Simulation summary

Crystal  Symmetry  Case  Method  Remark  Result
HoB2  P6/mmm  +2% biaxial strain in the (0001) plane  PBE+U  doubtful: the cell isn't fully relaxed  density of electronic states g(E) within roughly 0.2 eV on either side of the Fermi level 0.323 states/eV per atom; Fermi-surface average of v$_F$ 6.011 10⁵ m/s; spin polarization near the Fermi level -0.91 %; largest local magnetic moment (spin contribution) 3.983 Bohr magnetons; energy difference ΔE with respect to the unstrained lattice 16.95 meV atom⁻¹; half-trace of the in-plane stress tensor (compression negative) 8.602 GPa
SnPbSeTe  P4/mmm  -1.5% uniaxial strain along [001]  r2SCAN  -  energy difference ΔE with respect to the unstrained lattice 2.955 meV atom⁻¹; uniaxial stress σ (positive in tension) -2.005 GPa
AlTaO4  C2/m  +1.5% biaxial strain in the (001) plane, other dimensions held  PBE  doubtful  effective mass of electrons 1.37 m0
monoclinic ZrTiSiGe  Pm  9 GPa  PBE  -  volume 16.2 Å³ per atom